DFT results

r2SCAN predicts that palladium platinum antimonide (Pd3PtSb) (C2/m, No. 12) has an electron occupation of the 4d subshell per palladium atom of 9.4, an occupied Pd 4d band centre relative to EF of -2.74 eV, an electron occupation of the 5d subshell per platinum atom of 9.1, an occupied Pt 5d band centre relative to EF of -3.08 eV, an electron occupation of the 5s subshell per antimony atom of 1.5 and an occupied Sb 5s band centre relative to EF of -10.33 eV.